Calculated properties

| Crystal | Space group | System | Method | Remark | Result |
|---|---|---|---|---|---|
| CoSc₂O | R3̄m, No. 166 | -3% uniaxial strain parallel to [0001] | HSE06 | - | calculated band gap 0.00 eV |
| CuAl₂O₄ spinel | - | +0.5% uniaxial strain parallel to [001] | PBEsol+DMFT | doubtful: the run may have ended in a false, metastable or unconverged electronic or spin state | calculated band gap 4.63 eV |
| Mn2Ge | P-62m | - | MACE-MPA-0 (machine-learned potential) | doubtful: it relaxed to a cell whose proportions differ from the given one's by over 8% | energy of formation -0.10 eV per atom |
| InSbS3 | P3m1 | on the lattice of InSbSe3 | r²SCAN+SOC | - | hole mass (harmonic mean over directions) 0.793 m_e |
| SnSiS2Se2 | - | sheet | HSEsol | - | calculated band gap 1.21 eV |
| LaScRh2Te2 | P-4m2 | - | GW (G0W0@HSE06) | - | calculated band gap 0.88 eV |
| InAl₃As₃Bi | Amm2, No. 38 | - | GFN1-xTB (tight binding) | - | volume 26.3 Å³ per atom |
| Np₂Rh₂Sn | P4/mbm, No. 127 | +2% uniaxial strain parallel to [001] | r2SCAN | - | volume 21.3 Å³ per atom |
| SiO₂ | P6₃22, No. 182 | -1.6% uniaxial strain parallel to [112̄0] | PBEsol | doubtful: the cell's symmetry or starting geometry may have kept it from a lower structure | energy relative to the unstrained cell 1.159 meV/atom |
| MoSe₂ | C2/m, No. 12 | biaxially strained by +2.25% in the (100) plane, cell otherwise fixed | LDA | - | energy relative to the unstrained cell 15.08 meV/atom; mean in-plane stress, positive in tension 5.103 GPa |
| Sc2MnRu3 | P-3m1 | - | PBEsol+DMFT | - | largest lasting moment of a d shell in the paramagnet 3.214 μB; largest instantaneous moment of a d shell 3.482 μB |
| Sn2SSe3 | - | sheet | vdW-DF-cx | doubtful | ionization potential 6.32 eV |
| Sn4SSe2Te | P4mm | on the lattice of Pb4SSe2Te | LDA | doubtful: a control may not isolate what it is meant to, or may not be quite as described | calculated band gap 0.00 eV |
| CoPt | Pnma, No. 62 | - | PBEsol | without LO-TO splitting | top optical phonon 236 cm⁻¹ |
| MnPtCu₂ | P4/mmm, No. 123 | - | mTASK | - | calculated band gap 0.00 eV |
| Cd₃PbS₂Te₂ | Pm, No. 6 | - | HSE06 | - | energy of formation -0.48 eV per atom |